Calculated properties

- amorphous InGaZnO4, O atom (bonded to 2 In, 1 Ga and 1 Zn; 3.46 Å from the defect) at an O vacancy holding one H (charge +1; as H on metal; the missing O was bonded to 2 In, 1 Ga and 1 Zn; nearest metals Ga at 2.0 Å, In at 2.3 Å, Zn at 2.3 Å, In at 2.4 Å and Zn at 3.3 Å): r2SCAN (remark: such values missed their lab check; a learned potential made the glass) quadrupole coupling C_Q of ¹⁷O 1.85 MHz, field-gradient asymmetry η 0.56